With PBEsol, we obtain for ordered Mg0.5Zn0.5O in #8 an energy per atom referenced to the Cm-ordered phase with 56% unlike pairs of 0.680 meV per atom.